{"formula": "Hg2CdTe3", "sg": "Cc", "case": "temperature: 600, bands: hse06", "xc": "Boltzmann transport with scattering in proportion to the density of states (r2SCAN's bands fitted to HSE06's, with spin-orbit coupling)", "undoped Seebeck coefficient at 600 K (scattering rate proportional to the DOS) [μV/K]": -115}
{"formula": "tetradymite (Bi2Te2S)", "sg": "R-3m", "case": "temperature: 600, bands: hse06", "xc": "Boltzmann transport with scattering in proportion to the density of states (r2SCAN's bands fitted to HSE06's, with spin-orbit coupling)", "undoped Seebeck coefficient at 600 K (scattering rate proportional to the DOS) [μV/K]": -189}